{"compound": "GaCuCl4", "space_group": "P-42c, #112", "method": "r²SCAN", "net magnetization [μB per atom]": 0.00}
{"compound": "SiO2: α-quartz with 1 C, 1 Na and 1 O added, in charge state +1, structure b5cb3b", "method": "Our DFT code (PBEsol)", "energy change from the start [eV]": 0.49}
{"compound": "NiSbAs", "space_group": "Pbca", "system": "(001) surface", "method": "r²SCAN", "meta-GGA (r2SCAN) adsorption energy for *H [eV]": 0.30}
{"compound": "MgCo2P2", "space_group": "I4/mmm", "method": "r²SCAN", "volumetric mass density [g/cm³]": 5.34, "formation energy ΔEcp relative to the most competing phases [meV per atom]": 24, "cohesive energy (E_coh) [eV atom⁻¹]": 4.17, "Fermi-level density of states [per eV per atom]": 0.33}
{"compound": "PaSrF7", "space_group": "P21/m, #11", "system": "element: F, temperature: 800, vacancies: 0", "method": "PET-MAD, by classical dynamics", "log10 of the F tracer diffusivity (or its upper bound) at 800 K in the defect-free crystal from universal MLIP molecular dynamics [cm²/s]": -5.25, "log10 of the F-ion conductivity (or its upper bound) at 800 K in the defect-free crystal from MD with a universal machine-learning potential [S/cm]": -0.31, "universal-potential MD activation energy Q for fluorine diffusion in the ideal crystal [eV]": 0.18}
{"compound": "Cu4SrBaO4", "space_group": "I-4m2, #119", "method": "an optimally tuned hybrid (PBE-based, with a spin-orbit correction)", "offset of the lowest direct gap above the band gap, calculated with the optimally tuned hybrid [eV]": 0.07}
{"compound": "MgSr2TeO6", "space_group": "C2/m, #12", "method": "r²SCAN", "ΔEf [eV atom⁻¹]": -2.55}
{"compound": "Ta2N3F", "space_group": "C2/m", "method": "r²SCAN", "ΔEf [eV atom⁻¹]": -1.69}
{"compound": "AlZn2Zr", "space_group": "Fm-3m, #225", "method": "GGA-PBE", "average volume per atom [Å³/atom]": 16.9}
{"compound": "AgBiCr2O8", "space_group": "I-4", "method": "HSE", "computed E_gap [eV]": 2.50}
{"compound": "WSe2 with As impurities at 10^17.5 cm⁻³, grown at 1025 °C under conditions corresponding to 0.5 on a scale from anion-poor (0) to anion-rich (1)", "method": "VASP (PBEsol)", "remark": "an upper limit", "base-10 logarithm of the compensating charge per cubic centimeter": 12}
{"compound": "In2Tm", "space_group": "Cmmm, #65", "method": "r²SCAN", "ΔEf [eV atom⁻¹]": -0.53}